Formula & Symmetry & System & experiment & Theory & Remark & Result \\
\hline
AgAu5Se3 & Imma & - & - & r2SCAN+rVV10 & - & density ρ 11.57 g/cm3; E$_{compound}$ − E$_{competing}$ phases 56 meV/atom; atomization energy per atom 3.40 eV/atom; density of states at the Fermi level 0.03 per eV per atom \\
Hf$_2$N$_2$O & P1, #1 & - & - & evGW0 & - & calculated energy gap 3.38 eV \\
CNRe & P$\bar{6}$m2, #187 & - & - & DFT (r2SCAN) & - & G-modulus 233 GPa; modulus of elasticity 582 GPa \\
Bi$_2$Cd$_2$Na$_4$O & I4/mmm, #139 & - & - & r2SCAN+rVV10 & - & magnetization M 0.00 μ_B/atom \\
B$_2$BeC$_3$Mg$_2$ & Amm2, #38 & - & - & r2SCAN+rVV10 & - & E$_{form}$ -0.02 eV/atom \\
BaNiTe$_3$ & Pm$\bar{3}$m, #221 & - & - & DFT (r2SCAN) & the magnetic order is undecided & largest local moment 0.20 μB; net magnetization 0.00 T; Fermi-level spin polarization magnitude 0.00 %; energetic preference for ferromagnetism over the lowest-lying alternative ordering 0.0 meV per magnetic atom \\
CFe$_2$SiTh & Cmcm, #63 & double counting: fixed, bands: pbesol, kelvin: 600 & - & PBEsol+DMFT at 600 K with a fixed double counting, paramagnetic & - & E$_g$ (DMFT, paramagnetic) 0.0 eV; DMFT mass enhancement 1.80; coefficient of the T-linear electronic heat capacity per formula unit in DMFT 24.5 mJ/(mol K²); largest long-lived local moment along one axis in paramagnetic DMFT 0.70 μB; largest DMFT instantaneous local moment m$_{inst}$ along the spin quantisation axis 1.93 μB \\
(112)-oriented Cr$_2$InSnTi$_4$ surface & P$\bar{4}$m2, #115 & - & - & DFT (r2SCAN) & - & work function Φ 4.23 eV \\
BiMg2Se3F & P21/m & - & - & r2SCAN+rVV10 & - & E$_{form}$ -1.56 eV/atom \\
Cu2BeGeSe4 & I-4 & - & - & hybrid DFT (HSE06) & - & calculated E$_g$ (direct) 1.49 eV \\
Au$_3$BiCaF$_2$ & P$\bar{4}$m2, #115 & - & - & DFT (r2SCAN) & - & magnetization M 0.00 μ_B/atom \\
NiSe$_6$SnY$_2$ & P2$_1$/c, #14 & - & - & r2SCAN+rVV10 & - & E$_{form}$ -1.21 eV/atom \\
Ge$_2$P$_4$Si & P2/m, #10 & - & - & r2SCAN+rVV10 & - & calculated energy gap 0.79 eV \\
Br$_9$Cs$_3$Sb$_2$ & P$\bar{3}$m1, #164 & - & - & r2SCAN+rVV10 & - & G-modulus 9 GPa; modulus of elasticity 22 GPa \\
(010)-oriented GeHgKNa surface & P2$_1$/m, #11 & - & - & r2SCAN+rVV10 & - & E$_{surf}$ 0.43 J m-2 \\
(041)-oriented OTi$_4$ surface & Cmce, #64 & - & - & DFT-PBEsol & - & E$_{surf}$ 2.11 J m-2 \\
(011)-oriented AsNbPV surface & P2$_1$/m, #11 & - & - & DFT (r2SCAN) & - & work function Φ 4.85 eV \\
CCrNi & Pmn2$_1$, #31 & - & - & DFT (r2SCAN) & - & largest local moment 2.18 μB; net magnetization 0.00 T; Fermi-level spin polarization magnitude 0.00 %; energetic preference for ferromagnetism over the lowest-lying alternative ordering -33 meV per magnetic atom \\
(001)-oriented CrO$_2$Sc surface & P2/c, #13 & - & - & DFT (r2SCAN) & - & E$_{surf}$ 0.86 J m-2 \\
MoN$_5$Ti$_3$ & C2/m, #12 & - & - & DFT (r2SCAN) & - & density ρ 5.60 g/cm3; atomization energy per atom 6.32 eV/atom; density of states at the Fermi level 0.15 per eV per atom \\
FeO$_5$ScZn$_2$ & Pm, #6 & - & - & r2SCAN+U & - & largest local moment 3.81 μB; net magnetization 0.00 T; energetic preference for ferromagnetism over the lowest-lying alternative ordering -135 meV per magnetic atom \\
rutile FeO$_2$ & - & - & - & DFT (r2SCAN) & - & largest local moment 2.93 μB; net magnetization 0.00 T; energetic preference for ferromagnetism over the lowest-lying alternative ordering -198 meV per magnetic atom \\
HfMn$_4$Si$_3$ & Cmcm, #63 & - & - & DFT (r2SCAN) & - & E$_{form}$ -0.47 eV/atom \\
CoFe$_8$Rh$_6$Ru & Pm$\bar{3}$m, #221 & - & - & DFT (r2SCAN) & - & magnetization M 2.25 μ_B/atom \\
(010)-oriented GaMn$_6$Nb$_6$Si$_4$Zn surface & C2/m, #12 & - & - & DFT (r2SCAN) & - & E$_{surf}$ 2.34 J m-2 \\
(01$\bar{1}$2)-oriented BaO$_2$Zn surface & P3$_1$21, #152 & - & - & DFT (r2SCAN) & - & E$_{surf}$ 0.84 J m-2 \\
CoS$_6$TiW$_2$ & P$\bar{6}$m2, #187 & - & - & r2SCAN+rVV10 & the magnetic order is undecided & largest local moment 1.98 μB; net magnetization 0.00 T; Fermi-level spin polarization magnitude 0.00 %; energetic preference for ferromagnetism over the lowest-lying alternative ordering -56 meV per magnetic atom \\
O$_2$Ti & P4$_2$/nmc, #137 & - & O2Ti (TiO2(B)): band gap = 3.0 eV (n-type) & hybrid DFT (HSE06) & - & calculated energy gap 4.73 eV \\
NiTeO3 & P63 & - & - & r2SCAN+U & - & magnetization M 0.00 μ_B/atom \\
BaMgO$_2$ & C2/c, #15 & spin polarization neglected & - & DFT (r2SCAN) & - & density ρ 4.85 g/cm3; atomization energy per atom 5.08 eV/atom \\
(010)-oriented AuHg$_2$Rh$_3$Y$_2$ surface & Pm, #6 & - & - & r2SCAN+rVV10 & - & E$_{surf}$ 1.43 J m-2 \\
V3Se5 & C2/m & - & - & r2SCAN+rVV10 & - & density ρ 5.63 g/cm3; E$_{compound}$ − E$_{competing}$ phases 34 meV/atom; atomization energy per atom 4.47 eV/atom; density of states at the Fermi level 0.34 per eV per atom \\